DFT results

tetragonal TiLuSi (P4/nmm, tetragonal) / r2SCAN / crystal density: 7.11 g/cm³ / E_hull (compound itself excluded from the hull): -31 meV/atom / cohesion energy: 5.28 eV per atom / Fermi-level density of states: 0.43 per eV per atom
cubic PtSbTe (P213, cubic) / r²SCAN+rVV10 / crystal density: 10.40 g/cm³ / cohesion energy: 4.24 eV per atom / Fermi-level density of states: 0.43 per eV per atom
rhombohedral ordered TbTe0.5S0.5 (R3m, rhombohedral) / r2SCAN / crystal density: 7.90 g/cm³ / E_hull (compound itself excluded from the hull): -14 meV/atom / Fermi-level density of states: 0.08 per eV per atom
Ba2Ge5Si3O18 (P-6) / r2SCAN / crystal density: 4.43 g/cm³ / E_hull (compound itself excluded from the hull): 12 meV/atom / cohesion energy: 5.64 eV per atom
hexagonal Sn6V6Y (P6/mmm, hexagonal) / r2SCAN / crystal density: 7.67 g/cm³ / E_hull (compound itself excluded from the hull): 8 meV/atom / cohesion energy: 4.24 eV per atom / Fermi-level density of states: 0.31 per eV per atom
calcite-type InBO3 / r²SCAN+rVV10 / crystal density: 5.54 g/cm³ / E_hull (compound itself excluded from the hull): -95 meV/atom / cohesion energy: 5.81 eV per atom
tetragonal In2SbSe (I41/amd, tetragonal) / r²SCAN+rVV10 / crystal density: 6.87 g/cm³ / cohesion energy: 3.07 eV per atom / Fermi-level density of states: 0.26 per eV per atom
monoclinic Sr2As2O7 (C2/m, monoclinic) / r2SCAN / crystal density: 4.06 g/cm³ / E_hull (compound itself excluded from the hull): 38 meV/atom / cohesion energy: 4.90 eV per atom